Relaxed structures from a DFT study of the reaction Rh(CH2CHCH2)(CO)2* → Rh(CH2CHCH2)(CO)* + CO* on Rh(211) precovered with 7.5 O per nm²

They can include metastable forms and reference structures, such as a clean host or a free molecule. Learned potentials proposed many of the starting structures, and made any amorphous part.

A slab (O8Rh72), relaxed in rev-vdW-DF2 with the first 36 atoms held:
80
Lattice="10.4379 0 0 -2.0876 10.227 0 0 0 25" pbc="T T F"
Rh 9.394 0.852 6
Rh 7.307 2.557 6
Rh 5.219 4.261 6
Rh 3.131 5.966 6
Rh 1.044 7.67 6
Rh -1.044 9.375 6
Rh 3.479 0 6.778
Rh 1.392 1.704 6.778
Rh -0.696 3.409 6.778
Rh 7.654 5.114 6.778
Rh 5.567 6.818 6.778
Rh 3.479 8.523 6.778
Rh 5.915 0.852 7.556
Rh 3.827 2.557 7.556
Rh 1.74 4.261 7.556
Rh -0.348 5.966 7.556
Rh 8.002 7.67 7.556
Rh 5.915 9.375 7.556
Rh 0 0 8.334
Rh 8.35 1.704 8.334
Rh 6.263 3.409 8.334
Rh 4.175 5.114 8.334
Rh 2.088 6.818 8.334
Rh 0 8.523 8.334
Rh 2.436 0.852 9.112
Rh 0.348 2.557 9.112
Rh 8.698 4.261 9.112
Rh 6.611 5.966 9.112
Rh 4.523 7.67 9.112
Rh 2.436 9.375 9.112
Rh 6.959 0 9.89
Rh 4.871 1.704 9.89
Rh 2.783 3.409 9.89
Rh 0.696 5.114 9.89
Rh -1.392 6.818 9.89
Rh 6.959 8.523 9.89
Rh 7.304 2.543 10.644
Rh 5.216 4.266 10.61
Rh 3.125 5.959 10.642
Rh 9.388 0.856 10.662
Rh 1.04 7.663 10.662
Rh -1.05 9.371 10.656
Rh 1.385 1.695 11.422
Rh 9.739 3.412 11.383
Rh 7.637 5.097 11.396
Rh 5.542 6.811 11.435
Rh 3.476 8.507 11.402
Rh 1.377 10.216 11.419
Rh 5.882 0.829 12.203
Rh 3.822 2.561 12.162
Rh 1.729 4.23 12.207
Rh -0.363 5.965 12.199
Rh 8.002 7.668 12.206
Rh 5.928 9.379 12.182
Rh 8.29 1.691 13.048
Rh 6.239 3.423 12.976
Rh 4.207 5.095 12.997
Rh 2.085 6.745 13.004
Rh -0.047 8.482 13.046
Rh 8.306 10.2 13.052
Rh 8.645 4.301 13.717
Rh 6.608 5.895 13.69
Rh 4.58 7.606 13.821
Rh 0.324 2.654 13.887
Rh 2.465 9.385 13.856
Rh 2.465 0.927 14.035
Rh 6.936 0.054 14.488
Rh 5.004 1.778 14.485
Rh 2.814 3.565 14.495
Rh 0.74 5.131 14.526
Rh 9.038 6.803 14.641
O 2.786 7.558 14.646
Rh 6.959 8.451 14.551
O 0.594 0.85 14.671
O 8.905 2.625 14.696
O 0.672 9.302 14.665
O 3.393 2.037 15.542
O 5.227 8.694 15.502
O -0.07 6.071 15.869
O 8.225 8.014 15.862
